Calculated properties

wurtzite zinc(II) oxide (P63mc), cobalt on the zinc site (CoZn), charge 0, spin 3/2, about C3v symmetry, nucleus: Co with 4 O at 1.97 to 1.99 Å, part of the defect and with the most spin by HSE (remark: transition-metal guests' couplings missed their lab check; the orbital term is left out, and may be large) -> principal component of A(⁵⁹Co) with the smallest absolute value -143 MHz, intermediate-magnitude principal value of the ⁵⁹Co hyperfine tensor -143 MHz, largest-magnitude principal value of the ⁵⁹Co hyperfine tensor -152 MHz, core-polarization contribution to the isotropic hyperfine coupling of ⁵⁹Co -228 MHz
monoclinic gallia, cobalt on the gallium site (CoGa), charge -1, spin 3/2, on the Ga site with 6 O at a mean 2.00 Å, about Cs symmetry, nucleus: Co with 6 O at 2.00 to 2.18 Å, part of the defect and with the most spin by HSE (remark: transition-metal guests' couplings missed their lab check; the orbital term is left out, and may be large) -> principal component of A(⁵⁹Co) with the smallest absolute value -124 MHz, intermediate-magnitude principal value of the ⁵⁹Co hyperfine tensor -165 MHz, largest-magnitude principal value of the ⁵⁹Co hyperfine tensor -220 MHz, core-polarization contribution to the isotropic hyperfine coupling of ⁵⁹Co -234 MHz
wurtzite gallium(III) nitride, cobalt on the gallium site (CoGa), charge 0, spin 2, about Cs symmetry, nucleus: Co with 4 N at 1.94 to 1.96 Å, part of the defect and with the most spin by HSE (remark: transition-metal guests' couplings missed their lab check; the orbital term is left out, and may be large) -> principal component of A(⁵⁹Co) with the smallest absolute value -43.9 MHz, intermediate-magnitude principal value of the ⁵⁹Co hyperfine tensor -177 MHz, largest-magnitude principal value of the ⁵⁹Co hyperfine tensor -178 MHz, core-polarization contribution to the isotropic hyperfine coupling of ⁵⁹Co -187 MHz